melt-quenched amorphous InGaZnO4 (quench rate 3 K/ps), In atom (neighbours O at 2.04, 2.09, 2.12, 2.17 and 2.22 Å; H at 2.45 Å; nearest metal Zn at 2.91 Å; 2.45 Å from the defect) at interstitial H (charge 0; as H on metal; nearest metals Zn at 1.7 Å, In at 2.4 Å, Ga at 2.5 Å, Ga at 2.6 Å and In at 3.0 Å) by LAK on r2SCAN geometries (remark: a learned potential made the glass; the isotropic part lacks core polarization; this form is never the stable one in HSE06) -> ¹¹⁵In Fermi contact hyperfine coupling -112 MHz, ¹¹⁵In hyperfine interaction along the principal axis of weakest coupling -109 MHz, ¹¹⁵In hyperfine coupling tensor principal component (intermediate in magnitude) -110 MHz, largest-magnitude principal value of the ¹¹⁵In hyperfine tensor -118 MHz